BeCd2Zn2Se5 in Imm2 | r2SCAN | me* 0.14 m_e
RhCu2Mg3 in P4/mmm | PBEsol | E_f -0.2 eV per atom
rhombohedral Se in R-3, at 2 GPa | HSE06+D3 | lattice parameter along the a axis 11.02 angstrom | unit-cell edge length c 4.313 angstrom | crystallographic density Dx 5.204 g/cm3 | mean nearest-neighbour (NN) spacing 2.347 angstrom | shortest Se nearest-neighbour distance 2.347 angstrom | maximum first-shell bond length around selenium 2.347 angstrom [observed: Se (rhombohedral Se6, R-3) at ambient pressure: density = 4.71 g/cm³; Se (rhombohedral, R-3) at ambient pressure: a = 11.36, c = 4.43 Å]
V3WAl2C2 in P3m1 | MS-PBEl | E_f -0.4 eV per atom
silicon ditelluride in I-42d, uniaxial strain ε = +1.6% along [001] | r2SCAN | V/N 35 Å³ per atom
Zr2NbMoC3 in R3m | r2SCAN | V/N 13 Å³ per atom
PbCd5Te5S in R3 | PBEsol+D3(BJ) | E_f -0.2 eV per atom
V4RhAu3 in I4/mmm | optPBE-vdW | E_f -0.1 eV per atom